At the r2SCAN level, a Zn-on-Ti substitution (Zn_Ti) in anatase (TiO2) (charge -2, atom: O with 2 Ti at 1.86 Å and 1 Zn at 2.17 Å, 2.2 Å from the defect) shows a Bader charge of O (ground state) of -1.14 e and a change in the Bader charge of O (from the perfect crystal) of 0.03 e. At the r2SCAN level, the Ge-vacancy pair (Ge_Al–V_O) in alpha-Al2O3 (charge +1, atom: O with 3 Al at 1.87 to 1.98 Å and 1 Ge at 1.91 Å, 1.9 Å from the defect) shows a Bader charge of O (ground state) of -1.54 e and a change in the Bader charge of O (from the perfect crystal) of 0.14 e. At the r2SCAN level, the Al-N pair (Al_Zn–N_O) in wurtzite ZnO (net charge 0 e) shows a Bader charge of O (mean over 3 atoms 2.3 Å from the defect's centre) of -1.43 e, a Bader charge of Zn (one atom 2.4 Å from the defect's centre) of 1.21 e, a Bader charge of Zn (mean over 2 atoms 2.5 Å from the defect's centre) of 1.21 e, a Bader charge of Zn (one atom 3.0 Å from the defect's centre) of 1.28 e, a Bader charge of O (one atom 3.1 Å from the defect's centre) of -1.28 e and a Bader charge of Zn (mean over 4 atoms 3.3 Å from the defect's centre) of 1.27 e. According to r2SCAN on r2SCAN+rVV10 geometries, a surface O atom (bonded to 2 Si, and to Mg of the adsorbate; 1.7 Å below the adsorbate-free surface's top heavy atom) beside the adsorbed product of the step O-Mg(C5H5)* + H2O → O-Mg(OH)* + CpH (earlier: MgCp2 binds at O-H and loses Cp as CpH) on (101) surface of α-cristobalite SiO2 with a single-silanol density of 4.9 nm⁻² (adsorbate coverage of 0.61 per nm²) (remark: the product may have lower forms) has a Bader charge of O (ground state) of -1.64 e and a Bader charge of O (with the core hole, counting its charge) of -0.93 e. At the r2SCAN on r2SCAN+rVV10 geometries level, an O atom (bonded to C) of intact adsorbed CO on pristine TiN (100) facet (adsorbate coverage of 0.86 per nm²) shows a Bader charge of O (ground state) of -1.15 e, a Bader charge of O (with the core hole, counting its charge) of -0.76 e and an adsorbate's gain of Bader electrons with the core hole (which overstates the charge transfer) of 1.08. At the r2SCAN level, the N-Sn pair (N_O–Sn_Hf) in monoclinic HfO2 (q = -1, 4-fold coordinated O site, host O–Hf bond lengths 2.14–2.25 Å) shows a Bader charge of O (one atom 2.3 Å from the defect's centre) of -1.34 e, a Bader charge of O (mean over 2 atoms 2.4 Å from the defect's centre) of -1.32 e, a Bader charge of Hf (one atom 2.6 Å from the defect's centre) of 2.60 e, a Bader charge of O (mean over 2 atoms 2.7 Å from the defect's centre) of -1.33 e, a Bader charge of Hf (one atom 2.8 Å from the defect's centre) of 2.61 e and a Bader charge of Hf (one atom 3.0 Å from the defect's centre) of 2.62 e. At the r2SCAN level, an oxygen–strontium divacancy (V_O–V_Sr) in tetragonal SrTiO3 in I4/mcm, tetragonal (charge 0, on the O site with 2 Ti at 1.96 Å and 4 Sr at 2.67 to 2.85 Å) shows a Bader charge of O (mean over 2 atoms 2.4 Å from the defect's centre) of -1.27 e, a Bader charge of O (mean over 2 atoms 2.5 Å from the defect's centre) of -1.27 e, a Bader charge of Ti (mean over 2 atoms 2.6 Å from the defect's centre) of 2.20 e, a Bader charge of Sr (one atom 3.1 Å from the defect's centre) of 1.62 e, a Bader charge of O (one atom 3.2 Å from the defect's centre) of -1.25 e and a Bader charge of O (one atom 3.4 Å from the defect's centre) of -1.32 e. According to r2SCAN, an O atom (bonded to 4 Hf at 2.12 to 2.33 Å; 2.5 Å from the defect's centre; 4.3 Å into the monoclinic HfO2(010) from the electrode's outer plane) at an O vacancy (2.0 Å into the monoclinic HfO2(010) from the electrode's outer plane) in a stack of m-HfO2(010) with TiN(001) top and bottom electrodes and 3.7 additional O atoms per nm² (remark: one small model of the interface; a lower structure may be missing) has a Bader charge of O (ground state) of -1.41 e and a gain of electrons on the atom with a core hole (in the bands within about 1 eV of the Fermi level) of 0.01.